First-principles data

Q: What does PBEsol give for ZrSnO4 (Cmmm)?
A: The computed band gap is 2.15 eV.

Task: estimate the r²SCAN+rVV10 result for Sr3Cr2O6 (I4/mmm).
Answer: largest spin moment on one atom 2.412 μB

Task: estimate the optB88-vdW result for orthorhombic B2NP (Pmc21, #26) ((100) in-plane biaxial strain of -1.2%).
Answer: computed band gap 1.10 eV

Q: What does r2SCAN give for monoclinic Sr2SeS2 (C2/m, #12)?
A: The computed smallest direct gap is 1.607 eV.

Task: estimate the vdW-DF-cx result for rhombohedral RbYSTe (R3m, #160).
Answer: lowest optical phonon at the zone centre (negative if imaginary) 71.91 cm⁻¹

Q: What does PBEsol give for orthorhombic LaAgInGa2 (Imm2, #44)?
A: The volume is 21.6 Å³ per atom.

Task: estimate the r2SCAN result for BaCu4As2 (Cmmm) (+1.2% biaxial strain in the (100) plane).
Answer: lattice constant a 4.056 Å, lattice constant b 15.52 Å, lattice constant c 4.174 Å, density 6.843 g/cm³, mean distance to the nearest neighbour 2.558 Å and shortest distance from Ba to its first shell of neighbours 3.460 Å

Task: estimate the HSE06 result for orthorhombic Al2Se2Te (Immm, #71).
Answer: formation energy -0.66 eV per atom

Q: What does PBEsol give for rhombohedral Sc2In2AlN5 (R3m, #160) (at 2 GPa)?
A: The volume is 11.1 Å³ per atom.

Task: estimate the r2SCAN result for tetragonal ZrTi2Ru (P4/mmm, #123).
Answer: density of states within about 0.2 eV of the Fermi level 0.964 states/eV per atom, mean Fermi velocity 3.218 10⁵ m/s, Drude plasma energy (mean over directions) 4.437 eV, Drude plasma energy (in the basal plane) 4.767 eV, Drude plasma energy (along c) 3.689 eV and resistivity times mean free path, ρλ (mean over directions) 10.00 10⁻¹⁶ Ω m²

Task: estimate the PET-MAD-S 1.6 (machine-learned potential) result for tetragonal ordered Sr0.5Ca1.5Zn (P4mm, #99).
Answer: formation energy -0.15 eV per atom

Task: estimate the PET-OMat-S (machine-learned potential) result for orthorhombic Hf6ZnAg5 (Cmm2, #35).
Answer: bulk modulus 112 GPa

When unstrained MgSe (zinc blende, F-43m) is measured, the band gap is 4.05 eV (300 K).
Q: What does GW (G₀W₀@LDA) give for rock-salt magnesium selenide ((001) in-plane biaxial strain of -3%)?
A: The computed band gap is 2.63 eV.

Task: estimate the evGW@r²SCAN result for orthorhombic ordered AlP0.25As0.75 (Pmm2, #25) (ε_[001] = -4.5%, uniaxial).
Answer: computed band gap 1.88 eV

Task: estimate the MACE-MPA-0 (machine-learned potential) result for cubic ScZrAl4 (F-43m, #216).
Answer: formation energy -0.51 eV per atom

Task: estimate the PBEsol result for trigonal Rh2Ga2Ge (P-3m1, #164).
Answer: volume 15.4 Å³ per atom

Task: estimate the AFQMC result for monoclinic MgBeH2F2 (C2, #5).
Answer: cohesive energy 3.744 eV/atom

Task: estimate the optB88-vdW result for orthorhombic Ca2MgTe2S (Immm, #71).
Answer: hole mass (harmonic mean over directions) 0.659 m_e

Task: estimate the r²SCAN+rVV10 result for Cd2Be3S3Se2 (Imm2).
Answer: formation energy -0.92 eV per atom

Q: What does r²SCAN+D3(BJ) give for monoclinic InAl3TeSe3 (Cm, #8)?
A: The hole mass (harmonic mean over directions) is 0.363 m_e and the highest zone-centre vibration of the computed cell is 429.8 cm⁻¹.

Experiment gives CuInTe2 (I-42d) a formation enthalpy of -107.1 kJ/mol.
Task: estimate the r²SCAN+rVV10 result for chalcopyrite copper indium ditelluride (remark: doubtful: it includes the strain energy of another functional's geometry).
Answer: formation energy -0.34 eV per atom

Task: estimate the BEEF-vdW result for FeIr7 (Fm-3m) (at 20 GPa) (remark: not the ground state).
Answer: volume 13.6 Å³ per atom

Task: estimate the HSE06 result for rhombohedral Ba2Au3 (R-3m, #166) (remark: without LO-TO splitting).
Answer: highest zone-center phonon 106 cm⁻¹

Q: What does r²SCAN+SOC give for orthorhombic ordered Mg0.25Cd0.75Te (Amm2, #38)?
A: The formation energy is -0.68 eV per atom.